DFT results

- Ni2CuGa (P4/mmm): r2SCAN plasma frequency 4.14 eV, rms Fermi velocity 5.30 ×10⁵ m/s, resistivity times mean free path 16.6 ×10⁻¹⁶ Ω m², lowest plasma frequency 3.54 eV, highest plasma frequency 5.13 eV, resistivity times mean free path along best axis 11.6 ×10⁻¹⁶ Ω m²
- orthorhombic Rh2Y2La (Cmcm): r2SCAN plasma frequency 3.07 eV, rms Fermi velocity 3.64 ×10⁵ m/s, resistivity times mean free path 20.8 ×10⁻¹⁶ Ω m², lowest plasma frequency 2.47 eV, highest plasma frequency 3.62 eV, resistivity times mean free path along best axis 15.8 ×10⁻¹⁶ Ω m²
- trigonal ZnCuPt (P3m1): r2SCAN plasma frequency 6.74 eV, rms Fermi velocity 9.88 ×10⁵ m/s, resistivity times mean free path 10.9 ×10⁻¹⁶ Ω m², lowest plasma frequency 5.61 eV, highest plasma frequency 7.24 eV, resistivity times mean free path along best axis 9.66 ×10⁻¹⁶ Ω m²
- orthorhombic Mn5SiC (Cmcm): r2SCAN plasma frequency 1.83 eV, rms Fermi velocity 1.58 ×10⁵ m/s, resistivity times mean free path 26.3 ×10⁻¹⁶ Ω m², lowest plasma frequency 1.49 eV, highest plasma frequency 2.10 eV, resistivity times mean free path along best axis 21.3 ×10⁻¹⁶ Ω m²